Calculated properties

formula & space group & system & functional & remark & result \\
\hline
BiSbSe2Te & - & isolated sheet, two layers, parallel, Se over Te & revPBE+D3(BJ) & - & IP 5.13 eV \\
Zn3Na2Te4 & P-43m & - & GGA-PBE & - & electron effective mass m* 0.09 mₑ \\
SnSTe & - & isolated sheet & optB86b-vdW & doubtful & E_vac − E_F 5.63 eV \\
HfSeS & P3m1 & 1 + 1 superlattice & GW (G0W0 from PBE) & - & calculated band gap 1.25 eV \\
Fe6NiPt & P4/mmm & 1 + 1 superlattice & PET-OMat-S (machine-learned potential) & doubtful: it relaxed to a cell whose proportions differ from the given one's by over 8% & K_0 135 GPa \\
GaLi2Sb & Fm-3m & - & GGA-PBE & - & lattice parameter a 6.750 angstrom; crystal density 4.435 g/cm^3; average nearest-neighbor distance 2.923 angstrom; average bond length from Ga to its 8 closest atoms 2.923 angstrom \\
ordered ZnS0.5Te0.5 & P-4m2 & - & SevenNet-l3i5 (machine-learned potential) & - & ΔE_f -0.59 eV/atom \\
GaS & - & sheet, two layers, parallel, S over S & LDA+SOC & - & conduction band minimum below the vacuum level 4.13 eV \\